Formula  Space group  Case  Method  Result
marcasite iron(II) disulfide  -  (001) biaxial strain, ε = +1%  r2SCAN  lowest optical phonon at the zone centre (negative if imaginary) 208.8 cm⁻¹
Si5C4Ge  #160  under an applied pressure of 5 GPa  PBE  calculated band gap 0.00 eV